Formula, Space group, System, Functional, Mean atomic volume [A^3/atom]
Na3Ni4Se8, R-3m, -, r2SCAN+rVV10, 20
K2Mg(CO3)2, R-3m, no spin, r2SCAN, 12